First-principles data

(101) surface of α-cristobalite SiO₂ with 4.9 Q³ silanols/nm², band of the rock of CH3 bonded to Al (the higher in wavenumber of 2 such; 3 modes per cell) at the reacting site after the step O-SiMe3* + [AlMe2(OiPr)]2 → O-Al2Me3(OiPr)2* + SiMe4 (earlier: SiMe3(NMe2) binds at O-H and loses NMe2 as HNMe2), A_cell = 1.6 nm² / r²SCAN+rVV10 (remark: the product may have lower forms; less sure, as it couples to atoms that were held) / share of the named motion in the band 48 %